We ran r²SCAN+rVV10 on Cs2PbO3 (cesium lead oxide) [#36] and found that its calculated largest spacing between adjacent energy levels near the Fermi level is 2.017 eV and its calculated gap between the highest occupied and lowest unoccupied levels is 2.017 eV.

When a Bi_{Cd} center (site 2 of 2) in MgCd2ZnSe4 (magnesium cadmium zinc selenide) [#1] (1 in 8) is calculated with SCAN, the calculated largest spacing between adjacent energy levels near the Fermi level is 1.347 eV and the calculated gap between the highest occupied and lowest unoccupied levels is 0.000 eV.

When a neutral V_{Zn} center (site 1 of 2) in 4H-zinc sulphide (under +1.6% of biaxial strain in the (0001) plane, 32-atom cell) is calculated with PBE (remark: doubtful: the moment doesn't fit the electron count, so bands are partly filled on this k-mesh), the calculated largest spacing between adjacent energy levels near the Fermi level is 2.068 eV and the calculated gap between the highest occupied and lowest unoccupied levels is 0.000 eV. Measurements on undoped ZnS (4H, P63mc) find a band gap of 3.85 eV.

We ran PBE on a neutral Zr vacancy in BaZrO3 [I4/mcm] (30-atom cell) and found that its calculated largest spacing between adjacent energy levels near the Fermi level is 2.744 eV and its calculated gap between the highest occupied and lowest unoccupied levels is 0.000 eV. Experiment gives undoped BaZrO3 (cubic perovskite, Pm-3m) a band gap of 5.3 eV.